Simulation summary

crystal & space group & method & remark & heat of formation [eV/atom] & measured \\
\hline
BaTa$_2$Sb$_2$O$_{11}$ & Cm & GGA-PBEsol & - & -2.20 & - \\
bismuth telluride (Bi$_2$Te$_3$) & Fdd2 & r²SCAN & doubtful: it includes the strain energy of another functional's geometry & -0.14 & Bi2Te3 (R-3m): formation enthalpy = -77.4 kJ/mol (298 K) \\
Sr$_2$Pd$_4$ZnSi$_3$ & P$\bar{4}$m2 & SevenNet-0 (machine-learned potential) & - & -0.75 & - \\
Ag$_2$PbSiSe$_2$Te$_2$ & C2 & LDA & doubtful: it includes the strain energy of another functional's geometry & -0.13 & - \\